First-principles data

1. Y2PtAl6Ge4 in R-3m, Si substituting for Ge (7-fold site), 1 in 16: HSE06 (remark: doubtful: it includes the strain energy of another functional's geometry) substitution energy E<sub>sub</sub> 0.24 eV
2. Fe2Co2PtNi in P3m1, neutral Ni-on-Co antisite (11-fold site), 36-atom cell, from the pure elements: HSE06 (remark: doubtful: it includes the strain energy of another functional's geometry) ΔE<sub>f</sub> -0.18 eV
3. TlCdSb in Pnma, neutral Cd-on-Tl antisite, 24-atom cell: PBEsol near-Fermi-level density of states (DOS, window half-width ≈ 0.4 eV) 0.215 states/eV per atom
4. Al2 Mg1 Pt4 Y1 in No. 166: PBEsol bulk elastic modulus 139 GPa
5. Cr1 N3 Ti1 Zr1(110) surface in No. 107, 8.7 Å thin film: LDA near-Fermi-level density of states (DOS, window half-width ≈ 0.2 eV) 0.283 states/eV per atom, spin polarization near the Fermi level -20.05 %, maximum spin magnetic moment on a single atom 3.172 μB
6. PdIn in Pm-3m, Ca substituting for In, 1 in 16: PBEsol near-Fermi-level density of states (DOS, window half-width ≈ 0.4 eV) 0.357 states/eV per atom
7. Au1 Co1 F6, neutral Au vacancy in a sheet, 32-atom simulation cell: PBEsol work function 7.78 eV
8. Fe2 V1 W1, film with its surfaces parallel to the (110) planes, approx. thickness 8 Å, Mn instead of the outermost Fe: r2SCAN (remark: doubtful) total magnetic moment per atom 0.80 Bohr magnetons per atom
9. MgZn2O3 in P-3m1, (11-20) surface, 6.0 Å film: PBEsol electron affinity χ 4.31 eV
10. Se10 Sn3 Zr2 in No. 12: HSE06+D3 calculated band gap E<sub>g</sub> 1.24 eV
11. W2 Zr1 in No. 194: PET-OMat-S (machine-learned potential) isotropic shear modulus μ (Hill approximation) 73.14 GPa, Young's modulus (Voigt–Reuss–Hill average) 195.4 GPa, elastic constant C<sub>11</sub> 315.3 GPa, elastic constant C<sub>12</sub> 154.7 GPa, elastic constant C<sub>13</sub> 134.9 GPa, elastic constant C<sub>33</sub> 304.4 GPa
12. Al4 Cu1 Ir2 in No. 166: r2SCAN formation energy from the elements -0.77 eV per atom